Calculated properties

formula & case & theory & remark & result \\
\hline
hexagonal gallium nitride & pair made of an indium atom occupying a gallium lattice site and a gallium vacancy (In$_{\mathrm{Ga}}$–V$_{\mathrm{Ga}}$), q = -2, S = 1/2, approximate Cs symmetry & r2SCAN on HSE06 geometries & - & summed spin population Σρ(Ga) -0.02 electrons; summed spin population Σρ(In) -0.01 electrons; summed spin population Σρ(N) 1.02 electrons \\
monoclinic gallium oxide & sulfur atom occupying an oxygen lattice site (S$_{\mathrm{O}}$), +3 charge state, spin-1/2, at the O site with 3 Ga neighbors at an average distance of 1.91 Å, near-C1 symmetry & HSE06 & this charge is never the stable one & summed spin population Σρ(Ga) 0.01 electrons; summed spin population Σρ(O) 0.40 electrons; summed spin population Σρ(S) 0.59 electrons \\